Compound; Symmetry; Method; Mean density of states in a window of roughly ±0.2 eV centred on EF [states/eV per atom]
NaAlSi; P4/nmm; GGA-PBEsol; 0.159